* Al4TeS3Se2 (Cm): PET-MAD-S 1.6 (machine-learned potential) formation energy per atom -1.04 eV atom⁻¹
* rhombohedral BiMg₃Y₄ (R3̄m): r2SCAN formation energy per atom -0.30 eV atom⁻¹